DFT results

Si2ON2 [Cmc21], Mg on Si's site, in the growth that favours it most, with chemical potentials relative to the elements of -2.26 eV for Mg and -1.6 eV for Si / r²SCAN with HSE06 band edges (remark: not checked against measurements) / defect formation energy at the valence band maximum (q = +2) 5.68 eV / defect formation energy at the valence band maximum (q = 0) 6.42 eV
vacancy-compensated Sc-doped Pca2₁ Hf0.5Zr0.5O2, Sc on 18.8% of cation sites and vacancies on 4.69% of O sites, unstressed, disorder represented by a single Hf13Zr13Sc6O61 quasirandom cell / DFT-r2SCAN (remark: not checked against measurements; the polar phase is strongly distorted; a more distorted form of the stress-free polar phase is lower; uncertain, as one strain is very soft) / B_VRH 191 GPa / G_H 81 GPa
wurtzite Al0.75Sc0.25N alloyed with In at 2.08% of the cation sites, unstressed, one Al35Sc12InN48 SQS, +P to −P along the lowest unconstrained path located, 48 f.u. switched / DFT-r2SCAN (remark: not checked against measurements) / energy barrier to polarisation reversal, ΔE_b 76.0 meV per formula unit
α-Al2O3, N_{O} center, ground-state structure at each charge state q / DFT-HSE06 (remark: the spin is unsure; not checked against measurements) / formation energy relative to the unstrained crystal at -1.5% hydrostatic volume strain, charge +1, Fermi energy at the valence band edge 88 meV / formation energy relative to the unstrained crystal at +1.5% hydrostatic volume strain, charge +1, Fermi energy at the valence band edge -90 meV / strain-induced shift in formation energy under -2% in-plane biaxial strain on (001), q = +1, E_F = E_VBM 354 meV / strain-induced shift in formation energy under +2% in-plane biaxial strain on (001), q = +1, E_F = E_VBM -157 meV / formation enthalpy change of the defect in charge state +1 with uniaxial loading along [100] to -1% strain, preferred orientation, Fermi energy at the valence-band edge 42 meV / formation enthalpy change of the defect in charge state +1 with uniaxial loading along [100] to +1% strain, preferred orientation, Fermi energy at the valence-band edge -48 meV
gaseous Y(SiH2Cl)Cl2 / ωB97X-D3(BJ) / dipole moment 2.28 D
gas-phase reaction GeMeF3 → GeMeF2 + F / r²SCAN-D4//PBE0-D3(BJ) / bond dissociation energy at 298 K (as an enthalpy) 529.9 kJ mol⁻¹
Tl9Pd13 [P-3m1], r2SCAN-optimized geometry / r²SCAN + SOC + Boltzmann transport with a constant mean free path (remark: not checked against measurements) / orbital magnetoresistance with the field perpendicular to the current (three-axis average, field × mean free path = 100 T nm) 6.0 % / orbital magnetoresistance with the field perpendicular to the current (three-axis average, field × mean free path = 1000 T nm) 91 % / three-axis-averaged longitudinal orbital magnetoresistance at Bλ = 100 T·nm 3.1 % / three-axis-averaged longitudinal orbital magnetoresistance at Bλ = 1000 T·nm 35 %
α-GaN, Li_{Ga}-Si_{Ga} pair, charge -1, Cs symmetry, local vibrational mode: the highest of 5 found about its light atoms, mainly a stretch of N-Si / DFT-r2SCAN (remark: further local modes may be missing) / harmonic wavenumber 874 cm⁻¹ / harmonic frequency with the defect's ²⁸Si replaced by ³⁰Si 867 cm⁻¹ / harmonic frequency ω with nitrogen-15 substituted for one nitrogen-14 atom at a distance of 1.72 Å from the defect's silicon 853 cm⁻¹
amorphous mixed oxide of indium, gallium and zinc in the atomic proportions 3:1:2, O atom (bonded to 1 In, 1 Ga and 1 Zn; 3.19 Å from the defect) at an O vacancy (charge 0; the missing O was bonded to 3 In; nearest metals In at 1.3 Å, In at 1.9 Å, In at 2.6 Å, In at 3.6 Å and Zn at 3.8 Å) / DFT-r2SCAN (remark: not checked against measurements; a learned potential made the glass; with the core hole its sign may differ) / initial-state chemical shift of the O 1s binding energy from its mean in the defect-free film -0.05 eV / initial-state O 1s core-level shift (CLS) from the same atom's binding energy in the pristine structure -0.06 eV
surface dissociation step CH3CHCH2* + * → CH2CHCH2* + H* on Co/Si-terminated CoSi(100) / optB88-vdW//rev-vdW-DF2 (remark: not checked against measurements) / energy of reaction with all species adsorbed separately 0.12 eV
thiophene adsorbed on bare Cu(111), adsorbed without dissociation, 1.14/nm² / r²SCAN+rVV10 / slab deformation energy 0.05 eV / adsorbate strain energy (distortion/interaction analysis) 0.02 eV / interaction energy of the deformed adsorbate and surface -0.90 eV / nonlocal correlation contribution to the adsorption energy (dispersion) -0.49 eV
isolated neutral Sr–Bi diatomic system, state: lowest found, energy reference: free atoms / scalar-relativistic ωB97M-V (remark: not checked against measurements; lacks spin-orbit coupling, which matters here) / energy relative to the separated atoms at R = 1.8 Å 15.68 eV / energy relative to the separated atoms at R = 2 Å 7.582 eV / energy relative to the separated atoms at R = 2.2 Å 3.387 eV / energy relative to the separated atoms at R = 2.4 Å 1.299 eV / energy relative to the separated atoms at R = 2.6 Å 0.132 eV / energy relative to the separated atoms at R = 2.8 Å -0.464 eV
Si-Sn bond oxidation in an aqueous medium with HO2⁻ as the oxidant (SiGeSn represented by a SiH3-SnH3 cluster), 3 additional explicit water molecules, 1 M etchant, stepwise oxidation / PBE0-D3(BJ)/SMD//B3LYP-D4 (remark: this method missed its lab check; the change with temperature is unreliable) / log10(k_Eyring/s⁻¹) per bond at 80 °C with 1 mol/L etchant 6.2
methylated amorphous SiO2 with 2.8 Si-CH3/nm² and 1.4 OH/nm² (model of SiOCH), reaction C-H* + RuO4 → C-(RuO4·H)* at a full inhibitor layer of 1,3-dimethylimidazol-2-ylidene (bound by IMe + H* → C5H9N2*; 0.7 per nm²), 1.45 nm² surface unit cell, gas-phase pressure of 10 Pa / transition-state theory on optB88-vdW//r²SCAN+rVV10 (remark: not checked against measurements; an unconfirmed saddle; one patch of a glass that a learned potential made; the product can fall back, so it assumes a further step that takes 1 s; the slab may have a lower form; with estimated vibrations) / log10 of the site-normalized net reaction rate in s⁻¹ at 150 °C, with competing channels neglected -7.6 / log10 of the site-normalized net reaction rate in s⁻¹ at 250 °C, with competing channels neglected -6.5 / log10 of the site-normalized net reaction rate in s⁻¹ at 350 °C, with competing channels neglected -7.3
splitting of chemisorbed AlHF2 into adsorbed AlF2 and a hydrogen adatom on Al-terminated Al3Ta(110) / harmonic transition-state theory on optB88-vdW//rev-vdW-DF2 (remark: the same calculation in rev-vdW-DF2 missed its lab check on barriers) / 200 °C forward rate constant, log10(k/s⁻¹) 5.4 / 300 °C forward rate constant, log10(k/s⁻¹) 6.9 / 400 °C forward rate constant, log10(k/s⁻¹) 8.0 / reactive sticking coefficient at 300 °C (log10) 0.0
aqueous cleavage of the Si-Si bond of SiH2(OH)-SiH2CH3 (a cluster model of carbon-doped silicon) by F⁻, 1 M etchant, 3 more waters treated explicitly, associative channel, distinct from the lowest-lying path found / r²SCAN-D4/SMD//B3LYP-D4 (remark: this method missed its lab check; rough, as a constrained structure stands in for a saddle) / Δ‡G at 25 °C (greatest increase from the reactants or any preceding local minimum) 92.7 kJ mol⁻¹
[InF4(H2O)2]⁻(aq) → [InF4(H2O)]⁻(aq) step (octahedral → TBP, both in the singlet state), reaction balanced with liquid water / ωB97M-V/SMD//B3LYP-D4 with no outer waters (remark: not checked against measurements) / Gibbs energy change under standard-state conditions at 25 °C 10.4 kJ mol⁻¹
amorphous In-Ga-Zn oxide (In:Ga:Zn = 2:2:1), In atom (bonded to 5 O; to 6 O without the defect; 3.83 Å from the defect) at interstitial H (charge -1; as H on metal; nearest metals Ga at 1.6 Å, In at 1.9 Å, Ga at 2.7 Å, Zn at 3.1 Å and Ga at 3.2 Å) / DFT-r2SCAN (remark: not checked against measurements; a learned potential made the glass; usually not the lowest form at this charge; without the cell's charged background, about 0.2 eV higher per unit of positive charge; with the core hole its sign may differ) / initial-state chemical shift of the In 1s binding energy from its mean in the defect-free film 0.42 eV / initial-state In 1s core-level shift (CLS) from the same atom's binding energy in the pristine structure 0.17 eV
CsCl-type TlY [Pm-3m], r2SCAN-optimized geometry / r²SCAN + SOC / product of bulk resistivity and electron mean free path, ρ₀λ, for constant mean free path 20.3 ×10⁻¹⁶ Ω m²
P substituting for Sc at the Σ11 (113)[1-10] symmetric tilt grain boundary in L12 Al3Sc, 0.9 solute atoms per nm² / RPBE (remark: not checked against measurements) / E_seg (best site, relative to the matching site in bulk Al3Sc, negative if bound) -1.28 eV
gas-phase reaction between SiH4 and atomic Cl yielding SiH3 and HCl by abstraction / ωB97X-D3(BJ) / Δ_rS(298 K, 1 bar) 34.0 J/(mol K) / ZPE correction to ΔH_rxn -8.5 kJ mol⁻¹
gaseous BCl2(dmae), name: dichloro(2-dimethylaminoethoxy)borane / ωB97M-V//ωB97X-D3(BJ) / E(cation, optimized) − E(cation, neutral geometry) -0.57 eV
bare W(110) versus amorphous Si3N4 with 4.3 NH2 and 4.3 NH per nm², initial uptake of HfCl4 after the inhibitor trichloro(propyl)silane (100 Pa; a layer with a one-molecule gap in each cell wherever it stays), precursor at 10 Pa / transition-state theory on r²SCAN+rVV10 (no better than guessing on published processes) (remark: this method missed its lab check on sticking probabilities; first steps on ideal surfaces, not a film's selectivity; one patch of a glass that a learned potential made; the slab has a lower form; this approach missed its lab check on selectivity; uptake on W(110) is rough) / lg of the substrate-to-substrate uptake rate ratio, W(110) divided by Si3N4, T = 150 °C 17.6 / lg of the substrate-to-substrate uptake rate ratio, W(110) divided by Si3N4, T = 250 °C 15.4
amorphous InGaZnO4, H atom (neighbours Ga at 1.63 Å (which has 3 O), Zn at 1.83 Å (4 O); nearest O at 2.58 and 2.66 Å) at an O vacancy holding two H (charge +2; as one H on metal and a hydroxyl; the missing O was bonded to 1 In, 1 Ga and 1 Zn; nearest metals Zn at 1.9 Å, Ga at 2.0 Å, In at 2.5 Å, Ga at 2.7 Å and Ga at 3.1 Å) / LAK on r²SCAN geometries (remark: such values missed their lab check, which had only other elements; a learned potential made the glass) / ²H quadrupole coupling C_Q (eQV_zz/h) 0.057 MHz / electric-field-gradient (EFG) asymmetry η 0.52